When the (110) face of platinum tin selenide PtSnSe [P213] is calculated with r²SCAN+rVV10, the surface energy per unit area is 1.31 J m-2.
When TiTa2O4N2(10-2) surface [P-1] is calculated with r2SCAN, the surface energy per unit area is 1.40 J m-2.
We ran r2SCAN on the (011) surface of CaLaAgSeS2 [Imm2] and found that its surface energy per unit area is 0.44 J m-2.
When LiLa3Y3Al3Se14(001) surface [P1] is calculated with r²SCAN+rVV10, the surface energy per unit area is 0.76 J m-2.
When the (001) surface of Hf2CN [I41/amd] is calculated with r2SCAN, the surface energy per unit area is 1.80 J m-2.
When the (210) face of Nb3Ag intermetallic [Pm-3n] is calculated with r²SCAN+rVV10, the surface energy per unit area is 2.48 J m-2.
When KNaLi2Mg2Si2S8(001) surface [P-4] is calculated with r²SCAN+rVV10 (remark: perhaps lowered by a distortion), the surface energy per unit area is 0.65 J m-2.
We ran r²SCAN+rVV10 on the (0001) face of zirconium tin oxide ZrSnO3 [R-3] and found that its surface energy per unit area is 0.12 J m-2.
We ran r²SCAN+rVV10 on AgAl(AsO4)F(110) surface [Pnna] (remark: may be polar) and found that its surface energy per unit area is 0.97 J m-2.
We ran r2SCAN on the (10-10) surface of Y2InGa3O9 [P63cm] and found that its surface energy per unit area is 1.11 J m-2.
We ran r2SCAN on Mo4TcGeB2(112) surface [I4/mcm] and found that its surface energy per unit area is 2.62 J m-2.
We ran r2SCAN on the (1-12) face of cerium hafnium oxide CeHf3O8 [P-1] and found that its surface energy per unit area is 1.15 J m-2.
When the (110) face of calcium tin telluride CaSnTe2 [C2/c] is calculated with r²SCAN+rVV10, the surface energy per unit area is 0.42 J m-2.
When ordered Hf0.5Ti0.5O2(11-1) surface [P2/c] is calculated with r2SCAN, the surface energy per unit area is 1.19 J m-2.
When the (111) surface of Ba2HfTaO6 [Fm-3m] is calculated with r2SCAN, the surface energy per unit area is 1.46 J m-2.
When CsRb3Hf4Ge3O16(001) surface [P1] is calculated with r2SCAN (remark: may be polar), the surface energy per unit area is 0.86 J m-2.
When ScSbS3(210) surface [Pna21] is calculated with r2SCAN, the surface energy per unit area is 0.40 J m-2.
When the (112) face of palladium sulfide Pd3S [Cmcm] is calculated with PBEsol, the surface energy per unit area is 1.07 J m-2.
We ran r2SCAN on ScNb2N2H(01-11) surface [P-3m1] and found that its surface energy per unit area is 2.02 J m-2.
When the (101) face of Sc2RhIr intermetallic [P4/mmm] is calculated with PBEsol, the surface energy per unit area is 2.15 J m-2.
We ran r2SCAN on Pr2Fe2O3Te2(105) surface [I4/mmm] and found that its surface energy per unit area is 0.60 J m-2.
When the (100) face of indium chromium telluride InCr2Te4 [Fd-3m] is calculated with r2SCAN, the surface energy per unit area is 0.38 J m-2.
When LiAl(CN2)2(211) surface [I-42d] is calculated with r2SCAN (remark: may be polar), the surface energy per unit area is 0.70 J m-2.
We ran r2SCAN on the (120) face of Mg5In6 intermetallic [C2/m] and found that its surface energy per unit area is 0.51 J m-2.